Simulation summary

formula  symmetry  case  theory  remark  result
Al4SbAs3  P-43m  -  DFT-LDA  -  hole mass (harmonic mean over directions) 0.210 m_e; shear modulus (Hill average) 39.58 GPa; Young's modulus (Hill average) 99.64 GPa; highest zone-centre vibration of the computed cell 393.2 cm⁻¹; energy of mixing from AlAs and AlSb in the F-43m structure 27.32 meV/atom
rhombohedral Be3ZnSTe3  R3m  -  RPBE  -  hole mass (harmonic mean over directions) 0.311 m_e
TiBrCl3  P1  -  DFT (r2SCAN)  doubtful  hole mass (harmonic mean over directions) 1.895 m_e
rhombohedral Sb2Te3  R-3m  2D sheet, 1 layer  DFT-LDA  -  hole mass (harmonic mean over directions) 0.207 m_e